Simulation summary

According to r2SCAN, Pb₂Pd₃O₉ (I23) has an energy of formation of -0.64 eV per atom.
At the r²SCAN+rVV10 level, Pt2Te3 (R-3m) shows an energy of formation of -0.41 eV per atom.
According to r2SCAN, LaB3O6 (P21/c) has an energy of formation of -2.98 eV per atom.
According to r2SCAN, CoNi₄Zn₂Si₈ (R3̄m) has an energy of formation of -0.34 eV per atom.
At the r2SCAN level, InAlF4 (Pmc21) shows an energy of formation of -3.19 eV per atom.
According to r2SCAN, Ti₂Nb₂C₃N (R3̄m) has an energy of formation of -1.06 eV per atom.
According to r2SCAN, Lu₃Ga₅O₁₂ garnet has an energy of formation of -2.79 eV per atom.
At the r2SCAN level, Cs2CdTiMo4O16 (P-1) shows an energy of formation of -2.28 eV per atom.